First-principles data

1. TiNi4Al5 [P4/mmm], Zn substituting for Ni (site 2 of 2), 1 in 16: r²SCAN mean density of states in a window of roughly ±0.4 eV centred on EF 0.455 states/eV per atom
2. Ti8Al3Ga3 [C2/m]: r²SCAN heat of formation -0.46 eV/atom
3. monoclinic tin hafnium selenide SnHfSe3 [P2_1/m]: HSE calculated bandgap energy 0.34 eV
4. orthorhombic ordered InP0.4Sb0.6 (010) surface [Immm], 5.8-Å-thick slab: r²SCAN E_vac − EF 4.84 eV
5. tetragonal Cl1 F1 Rb1 (001) surface [I4/mmm], 9.2-Å-thick slab: rSCAN electron affinity 2.45 eV
6. Ni2ZnPb4 [C2/m]: r2SCAN+rVV10 calculated bandgap energy 0.00 eV
7. tetragonal scandium sulfide Sc2S (110) surface [P4/nmm], 10.2-Å-thick slab: HSE calculated bandgap energy 0.00 eV
8. monoclinic rhodium tantalum oxide RhTaO4 (001) surface [P2/c], 5.1-Å-thick slab: BEEF-vdW ionization energy 5.91 eV
9. tetragonal intermetallic HfTiAuCu (110) surface [P4mm], 6.9-Å-thick slab: r²SCAN surface formation energy 1.80 J m-2
10. monoclinic Al4 As2 Ga1 In1 Sb4 [Cm]: HSE mass density 4.600 g/cm³, mean NN distance 2.572 Å, a-axis length 22.30 Å, cell length b 4.287 Å, unit-cell parameter c 7.441 Å, angle between the a and c axes of the conventional cell 109.4 degrees
11. tetragonal scandium zirconium telluride ScZrTe [P4/nmm]: vdW-DF mean density of states in a window of roughly ±0.2 eV centred on EF 0.711 states/eV per atom
12. Sc2Pt3CuSi4 [P-4m2]: r2SCAN+D3(BJ) mean density of states in a window of roughly ±0.4 eV centred on EF 0.425 states/eV per atom
13. SrCaGeS4 [Fdd2]: HSE average bond length from Sr to its 6 closest atoms 3.021 Å
14. α-MoB2 [P6/mmm]: LDA mean density of states in a window of roughly ±0.4 eV centred on EF 0.483 states/eV per atom
15. tetragonal intermetallic Ta3Nb4Rh (110) surface [P4/mmm], 9.2-Å-thick slab: HISS E_vac − EF 4.66 eV
16. orthorhombic francium telluride Fr2Te3 (110) surface [Cmc2_1], 13.9-Å-thick slab: r²SCAN electron affinity 2.99 eV
17. BiRu3O6 [R3], neutral H interstitial, 30-atom cell, from the pure elements: OFR2 (remark: doubtful: it includes the strain energy of another functional's geometry) formation enthalpy 0.18 eV
18. monoclinic Hf2 S4 Te2 V1 [C2/m], two-dimensional crystal, layer count 1: PBEsol+SOC largest local spin magnetic moment μ_spin 1.451 μB, magnitude of the largest atomic orbital magnetic moment 0.038 μB
19. orthorhombic hafnium oxide Hf2O (001) surface [Pnnm], 7.9-Å-thick slab: GGA-PBEsol surface formation energy 2.06 J m-2
20. trigonal ordered SrNi2Ge0.5Si0.5 [P-3m1]: r²SCAN volume per atom 18.7 Å³/atom
21. hexagonal manganese silicide Mn5Si3 [P6_3/mcm], Cu-on-Mn substitution (Cu_Mn) (15-fold site), substitution level 1/20: HSEsol mean density of states in a window of roughly ±0.4 eV centred on EF 0.319 states/eV per atom, spin polarisation of the electronic states near the Fermi level -30.66 %, largest local spin magnetic moment μ_spin 3.672 μB
22. monoclinic intermetallic FeOs2RuAl8 [Pm]: GGA-PBEsol mean density of states in a window of roughly ±0.4 eV centred on EF 0.362 states/eV per atom, spin polarisation of the electronic states near the Fermi level 14.78 %, largest local spin magnetic moment μ_spin 0.647 μB, mixing energy relative to OsRuAl4 and FeOsAl4 in the Pmc21 structure -0.823 meV/atom
23. tetragonal tin zinc mercury sulfide SnZn2HgS4 [P-42m]: r2SCAN+rVV10 (remark: doubtful: it includes the strain energy of another functional's geometry) heat of formation -0.53 eV/atom
24. tetragonal intermetallic Ti2Cr (101) surface [I4/mmm], 5.8-Å-thick slab: r²SCAN mean NN distance 2.410 Å, extent of the slab's atomic coordinates along the surface normal 4.669 Å, shortest interatomic distance 2.348 Å
25. xenotime-type scandium arsenate (110) surface, 7.1-Å-thick slab: HSE calculated lowest direct band-gap energy E_dir 5.216 eV
26. orthorhombic ordered PbSe0.375Te0.625 [Pmm2], neutral vacancy on the Te sublattice (V_Te) (site 3 of 3), relative to the pure elements, supercell of 32 atoms: r²SCAN formation enthalpy 2.43 eV
27. monoclinic B1 Hf3 Se3 (010) surface [P2_1/m], 5.3-Å-thick slab: GGA-PBEsol calculated bandgap energy 0.00 eV
28. tetragonal intermetallic Y3Ru2In [P4/mmm], Pb-on-In substitution (Pb_In), substitution level 1/4: r²SCAN mean density of states in a window of roughly ±0.4 eV centred on EF 0.480 states/eV per atom
29. ZrSSe [P2/m], sheet, 1 layer: r2SCAN+D3(BJ) electron affinity 5.28 eV
30. hexagonal manganese aluminum tin carbide Mn4AlSnC2 (11-20) surface [P-6m2], 7.3-Å-thick slab: HISS (remark: not the ground state) mean density of states in a window of roughly ±0.2 eV centred on EF 0.248 states/eV per atom, spin polarisation of the electronic states near the Fermi level 9.67 %, largest local spin magnetic moment μ_spin 3.446 μB
31. tetragonal intermetallic Ba2LaAu (110) surface [P4mm], 11.1-Å-thick slab: PET-MAD-S 1.6 (machine-learned potential) surface formation energy 0.43 J m-2
32. triclinic ordered Cd0.75Hg0.25S [P1], neutral vacancy on the Cd sublattice (V_Cd) (site 4 of 6), relative to the pure elements, supercell of 32 atoms: r²SCAN formation enthalpy 4.49 eV